DFT results

Compound	Space group	Functional	Enthalpy of formation [eV/atom]
Mo3Al2C	P4132	HSE06	-0.19